First-principles data

Si0.5Ge0.5(100)-(2×1), with one H on each dimer atom, Br atom (bonded to Ge of the surface) of reacted Br2 (split into Br (on Ge) and Br (on Si)), coverage 0.82 per nm² / PBEsol ΔSCF on r²SCAN+rVV10 geometries (remark: not checked against measurements; one random arrangement of the alloy; other products may be lower) / Br 3d5/2 CLS vs. Br-bonded Br in gas-phase Br₂ -3.94 eV
reaction CoCp(CO)2* → Co(cyclo[CCHCHCHCH])(CO)2* + H* on Co/Si-terminated CoSi(100) / optB88-vdW//rev-vdW-DF2 (remark: the same calculation in rev-vdW-DF2 missed its lab check) / activation energy (Ea) relative to the adsorbed reactant state 0.24 eV / energy of the activated complex relative to the reactant in the gas phase -2.03 eV
AlH(CH₃)₂ + Si₂Cl₆ → AlH(SiCl₃)(CH₃) + SiCl₃CH₃ (silylation, gas phase) / transition-state theory with Eckart tunneling on ωB97M-V//ωB97X-D3(BJ) (remark: not checked against measurements) / log10 k_HPL at 100 °C (k in cm³/molecule/s) -29.1 / log10 k_HPL at 200 °C (k in cm³/molecule/s) -26.3 / log10 k_HPL at 300 °C (k in cm³/molecule/s) -24.4 / log10 k_HPL at 400 °C (k in cm³/molecule/s) -23.0
the reaction CH3Cl* → CH3* + Cl* on Ru/Si-terminated CsCl-type RuSi(110) / RPBE//rev-vdW-DF2 (remark: the reactant is unbound in this method, so this means little) / activation energy (Ea) relative to the adsorbed reactant state 1.27 eV
atomic P on the ferromagnetic Co(0001) surface, 2.1 P atoms/nm², most stable site / BEEF-vdW on rescaled rev-vdW-DF2 geometries (remark: the same calculation in rev-vdW-DF2 missed its lab check on pure metals) / energy change on dissociating gaseous PH₃ into one P adatom and 3/2 H₂(g) (negative if energy is released) -1.24 eV
a-SiO₂ terminated by OH at an areal density of 4.1 nm⁻², band of the C-H stretch of CH2 bonded to C and N (the higher in wavenumber of 2 such; one mode per cell) at the reacting site before the step O-H* + O-Hf(NEtMe)3* → (O)2Hf(NEtMe)2* + HNEtMe (earlier: Hf(NEtMe)4 binds at O-H and loses NEtMe as HNEtMe), 1.5 nm² cell / r²SCAN+rVV10 (remark: one small patch, and a learned potential made the glass) / average bond length for the stretching mode 1.099 Å / axial component of the bond's Cartesian interatomic force constant 28.1 eV/Å²
a-Al₂O₃ with an OH site density of 7.2 sites/nm², reaction Ru(tmm)(CO)3 → Ru(tmm)(CO)2* + CO (Ru(tmm)(CO)3 = tricarbonyl(trimethylenemethane)ruthenium) at a full inhibitor layer of (dimethylamino)trimethylsilane (bound by SiMe3(NMe2) + H* → SiC3H9* + C2H7N; 2.7 per nm²), 1.11 nm² cell, gas at 10 Pa / transition-state theory on rev-vdW-DF2//r²SCAN+rVV10 (remark: not checked against measurements; a higher saddle may lie on the way; from a constrained structure, not a true saddle; one patch of a glass that a learned potential made; the slab has a lower form; with estimated vibrations) / Ea(from adsorbed state, 250 °C) in the Arrhenius rate law 3.43 eV / log10(k/s⁻¹) from the adsorbed state at 250 °C -19.7 / lg of the reactive collision probability at the surface at 250 °C -32.8
Al₃Sc (scandium trialuminide) (Pm-3m), Cl bound to the Sc vacancy, Cl next to 12 Al, including the vacancy's formation, Cl taken from HCl with release of H2, removed Sc referred to the pure element / RPBE on rescaled r²SCAN geometries (remark: not checked against measurements) / dissolution energy neglecting zero-point vibrations 3.92 eV / dissolution energy with r2SCAN zero-point correction 3.90 eV
GaN(0001), with H on three in four of the top Ga atoms, band of the Ga-H stretch of GaH bonded to three N (9 modes per cell), 1.0 nm² cell / PBEsol (remark: not checked against measurements; the slab has an unscreened polarization field) / IR intensity per cell with the field normal to the surface 210 km/mol
amorphous Si₃N₄ with surface densities of 4.3 NH₂ and 4.3 NH per nm², MoCl5 adsorbed on a full inhibitor layer of CF3COOH (bound by CF3COOH + NH2* → C2O2F3* + NH3; 3.4 per nm²), less one molecule per cell,, 1.16 nm² cell / transition-state theory on rev-vdW-DF2//r²SCAN+rVV10 (remark: not checked against measurements; one patch of a glass that a learned potential made; the slab has a lower form; with estimated vibrations) / Arrhenius Ea for molecular desorption at 400 °C 0.87 eV / log10[k_des,mol (s⁻¹)] at 250 °C 9.6 / log10[k_des,mol (s⁻¹)] at 400 °C 11.5 / log10[k_des,mol (s⁻¹)] at 550 °C 12.7
gas-phase dissociation AlCl(NHMe) → Al(NHMe) + Cl / PBE0-D3(BJ)//ωB97X-D3(BJ) (remark: not checked against measurements) / BDE at 0 K 3.45 eV
corundum-type gallium(III) oxide, Na incorporated on the Ga sublattice (Na_Ga), charge -2, no free-carrier scattering, 1e20 defects/cm³, averaged over directions / PBEsol (partly with r²SCAN force constants) + T-matrix and Boltzmann transport (remark: the same calculation in r2SCAN missed its lab check on dopants that give free carriers) / lattice thermal conductivity at 300 K with defect scattering from the mass difference only 14.9 W m⁻¹ K⁻¹
vacuum-separated ZrO₂ (111) slab containing 5 cation planes and constructed from the non-centrosymmetric orthorhombic structure (space group Pca2_1), polar axis c, at +1.5% biaxial strain, with 1 × (OH⁻ added on the positive face and H⁺ added on the negative face) per 47 Å² cell / PBEsol on r²SCAN+rVV10 geometries (remark: not checked against measurements; sensitive to the arrangement of H) / vacuum level step across the film (positive-polarization side minus negative-polarization side) 0.48 eV
clean Si(100)-p(2×2) surface with asymmetric dimers, C atom (in C4H10N; bonded to 2 H, N and C; one of 2 alike) of reacted SiH3(NEt2) (split into SiH3 (on Si) and C4H10N (on Si)), coverage 0.85 per nm² / r²SCAN+rVV10 (remark: other products may be lower) / carbon–hydrogen bond length 1.10 Å / carbon–nitrogen bond length 1.46 Å / bonded C–C distance 1.52 Å / height h above the top non-H atom of the adsorbate-free slab 1.8 Å
transition state in the aqueous cleavage of the Ge-H bond of GeH(GeH3)2-H (a cluster model of germanium) by HF2⁻, 2 further explicit waters, etchant at 1 mol/L, direct path with no adduct; at this point: Ge-F forms, Ge-H breaks and H transfer / ωB97M-V/SMD//B3LYP-D4 / Wiberg bond index of the Ge–H bond to the leaving group 0.35 / IAO net charge q(Ge) of the central atom 0.45 e / IAO atomic charge on the departing H atom -0.25 e / Ge-F WBO (bond being formed) 0.34
zinc-blende indium(III) arsenide, Zn incorporated on the In sublattice (Zn_In), charge -1, no free-carrier scattering / PBEsol (partly with r²SCAN force constants) + T-matrix and Boltzmann transport (remark: the same calculation in r2SCAN missed its lab check on dopants that give free carriers; the defect's scattering is probably a little low; the change in the bonds probably reaches beyond the atoms calculated; the host's gap nearly or wholly closes in this functional) / lattice heat conductivity for 1 × 10¹⁷ defects per cubic centimetre at 300 K 20.8 W m⁻¹ K⁻¹ / kL (300 K, defect conc. 1e18 cm⁻³) 20.8 W m⁻¹ K⁻¹ / lattice thermal conductivity at 300 K for a defect concentration of 1 × 10¹⁹ cm⁻³ 20.3 W m⁻¹ K⁻¹ / 300 K lattice thermal conductivity at a defect density of 1E20 cm-3 17.5 W m⁻¹ K⁻¹ / phonon heat conductivity for 1 × 10²¹ defects per cubic centimeter at 300 K 10.5 W m⁻¹ K⁻¹
a free-standing (100) film of 6 cation layers cut from polar orthorhombic (Pca21) HfO2, polar axis c, 1×2 cell, bare, doped with 1 Al for Hf and 1 interstitial H per 51 Å² cell, dopants in the outermost cation layer / one-shot HSE06 on r²SCAN+rVV10 orbitals and geometries (remark: the same calculation in r2SCAN+rVV10 missed its lab check; the doped film is only metastable; the doped film is only metastable with the dopants in the middle) / segregation energy relative to the film center (negative = favorable) -1.704 eV per Al
gas-phase oxidative-addition TS for PtCl₂(CO) + Si₂H₆ → Pt(SiH₃)₂Cl₂(CO), singlet path / ωB97X-D3(BJ) / imaginary frequency ν‡ (absolute value) 278 cm^-1 / d(Pt–H) of the additional bond between the reactants 1.95 Å / Pt-H Mayer bond order (extra bond between the reactants) 0.19 / Hirshfeld group charge Q of the atoms originating from the first reactant -0.09 e
dissociative electron ionisation of an isolated WO₂(OH) molecule giving neutral WO(OH), O⁺ and 2 outgoing electrons / B2GP-PLYP-D3(BJ)//ωB97X-D3(BJ) (remark: not checked against measurements) / 0 K thermochemical limit for the reaction 21.04 eV
amorphous phase of In-Ga-Zn-O with 3:1:1 cation stoichiometry, O atom (bonded to 1 In, 1 Ga and 2 Zn; 2.54 Å from the defect) at an O vacancy holding one H (charge +1; as H on metal; the missing O was bonded to 1 In and 3 Zn; nearest metals Zn at 2.0 Å, Zn at 2.1 Å, Zn at 2.4 Å, In at 2.5 Å and In at 3.0 Å) / r²SCAN (remark: such values missed their lab check; a learned potential made the glass) / ¹⁷O quadrupole coupling C_Q (eQV_zz/h) -3.00 MHz / EFG tensor asymmetry 0.81
aqueous SiH(SiH₃)₂-H + OH⁻ reaction (Si-H cleavage, Si cluster model), 4 further explicit waters, etchant at 1 mol/L, associative path / ωB97M-V/C-PCM//B3LYP-D4 (remark: this method missed its lab check; in ωB97M-V/SMD it lies below a neighboring minimum, so is no barrier from that side) / Gibbs free energy change at 25 °C from the isolated reactants to the third transition state (transfer of hydrogen) 55.1 kJ/mol
elementary step BH₂OC(CH₃)(CHC(CH₃)(O))* → BHOC(CH₃)(CHC(CH₃)(O))* + H* over the Rh(211) slab / RPBE//rev-vdW-DF2 (remark: not checked against measurements; a bond is so stretched that an adsorbate may be little more than its pieces) / reaction energy relative to isolated adsorbed species, without coadsorbate interactions -0.39 eV
Lu₂Ni₁₂P₇ (lutetium nickel phosphide) (P-6), r2SCAN structure / PBEsol + Boltzmann transport with a constant mean free path (remark: the same calculation in r2SCAN missed its lab check; so anisotropic that a polycrystal's value can lie far from the mean) / apparent charge-carrier density from the modulus of the mean Hall constant at 295 K 3.51 ×10²² cm⁻³ / ratio of Hall mobility to mean free path (in nm) at 295 K 0.618 cm² V⁻¹ s⁻¹
reactant complex of the gas-phase reaction MoH2Cp2 + Si(NH2)3 → MoHCp2 + SiH(NH2)3, doublet; second reactant: a molecular model of a K centre, which is a threefold Si with an unpaired electron; surface modeled: silicon nitride / ωB97X-D3(BJ) / entropy relative to the separated reactants at 298 K and 1 bar -178.2 J/(mol K) / d(Mo–Si) of the additional bond between the reactants 2.51 Å / Mo-Si Mayer bond order (extra bond between the reactants) 0.74 / d(H–Si) of the additional bond between the reactants 1.97 Å / H-Si Mayer bond order (extra bond between the reactants) 0.22 / Hirshfeld group charge Q of the atoms originating from the first reactant 0.08 e